Computed values

1. AlB3N4 [Cm]: r2SCAN+rVV10 shortest distance from B to its first shell of neighbours 1.465 Å, longest distance from B to its first shell of neighbours 1.475 Å
2. Al3BNP3 [#8]: HSE06 hybrid DFT shortest distance from B to its first shell of neighbours 1.605 Å, longest distance from B to its first shell of neighbours 1.605 Å